Simulation summary

Crystal	Method	Remark	log10 of an upper bound on the rate constant in s⁻¹ at 300 °C, in 100 Pa of N2
gas-phase reaction AlH2I → AlH2 + I	a collision-limit estimate on r2SCAN-D4//PBE0-D3(BJ) with Lindemann falloff	not checked against measurements	-19.0